{"compound": "HfGa", "space_group": "No. 225", "method": "r²SCAN", "net magnetization [μB per atom]": 0.0}
{"compound": "Y6Se3S2", "space_group": "R-3m", "method": "r²SCAN", "enthalpy of formation [eV atom⁻¹]": -1.9}
{"compound": "Bi2CdO4", "space_group": "No. 141", "method": "r²SCAN", "bulk modulus [GPa]": 34}
{"compound": "NaBa2IO6", "space_group": "No. 225", "method": "HSE06", "calculated lowest direct bandgap [eV]": 4.48, "bandgap calculated with spin–orbit coupling (SOC) [eV]": 4.49}
{"compound": "RuGa2", "space_group": "No. 70", "method": "r²SCAN", "ΔE for the lowest-energy site swap of two unlike atoms [eV]": 4.21}
{"compound": "ZrNbN", "space_group": "No. 129", "method": "GGA-PBEsol", "bulk modulus [GPa]": 215}
{"compound": "MnFe6Ga6", "space_group": "No. 166", "method": "r²SCAN", "bulk modulus [GPa]": 121}
{"compound": "ZnIn2SnN4(110) surface", "space_group": "No. 121", "method": "r²SCAN", "E_surf [J/m²]": 1.6}
{"compound": "Sc3IrCu2", "space_group": "No. 164", "method": "r²SCAN", "theoretical density [g/cm3]": 7.48, "energy above the lowest-energy combination of other phases [meV per atom]": -2, "E_coh per atom [eV atom⁻¹]": 5.09, "density of states at the Fermi level [per eV per atom]": 0.59}
{"compound": "NaTa3O8", "space_group": "No. 72", "system": "carriers: electrons", "method": "HSE06", "m_e* (HSE06, lightest direction) [m₀]": 0.60, "HSE06 electron effective mass along the heaviest direction [m₀]": 2.68, "assured HSE06 electron DOS effective mass [m₀]": 1.43, "electron Fermi-surface complexity factor calculated with the HSE06 hybrid functional": 1.4, "assured HSE06 conduction-band complexity factor": 1.4, "minimum vertical separation between the two lowest conduction bands near the CBM (HSE06) [eV]": 0.84}
{"compound": "KSrBi2O6", "space_group": "No. 121", "method": "r²SCAN", "enthalpy of formation [eV atom⁻¹]": -1.6}
{"compound": "LaNi6Si4", "space_group": "P-6m2", "method": "r²SCAN", "enthalpy of formation [eV atom⁻¹]": -0.6}
{"compound": "Ba3Rh4Sn4", "space_group": "I-43m", "system": "(321) surface", "method": "r²SCAN", "E_surf [J/m²]": 0.9}
{"compound": "Sc4Mg", "space_group": "No. 139", "method": "r²SCAN+rVV10", "bulk modulus [GPa]": 54}
{"compound": "CsCuS4", "space_group": "No. 19", "method": "r²SCAN+rVV10", "net magnetization [μB per atom]": 0.0}
{"compound": "Sc3Ni2(01-1) surface", "space_group": "No. 2", "system": "no spin", "method": "r²SCAN", "E_surf [J/m²]": 1.4}
{"compound": "AgGaGeSe4", "space_group": "I-4", "method": "r²SCAN+rVV10", "enthalpy of formation [eV atom⁻¹]": -0.4}
{"compound": "In32P31F", "space_group": "No. 215", "method": "r²SCAN+rVV10", "atomic volume [Å^3/atom]": 25}
{"compound": "Ca3LaCr2Ti2O12", "space_group": "P1", "method": "r²SCAN+U", "theoretical density [g/cm3]": 4.83, "energy above the lowest-energy combination of other phases [meV per atom]": 14}
{"compound": "Nb3Se2", "space_group": "No. 139", "method": "optB86b-vdW", "enthalpy of formation [eV atom⁻¹]": -0.6}
{"compound": "TiSi2O6", "space_group": "C2", "method": "DD-r²SCANH", "difference between the lowest direct and fundamental band gaps (E_dir − E_g) in DD-r2SCANH [eV]": 0.05}
{"compound": "AgHg2F3", "space_group": "No. 12", "method": "HSE06", "calculated lowest direct bandgap [eV]": 2.99}
{"compound": "Y2OsC2", "space_group": "No. 62", "method": "r²SCAN", "net magnetization [μB per atom]": 0.0}
{"compound": "YHfB4", "space_group": "No. 47", "method": "r²SCAN", "theoretical density [g/cm3]": 7.84, "energy above the lowest-energy combination of other phases [meV per atom]": 39, "E_coh per atom [eV atom⁻¹]": 6.70, "density of states at the Fermi level [per eV per atom]": 0.19}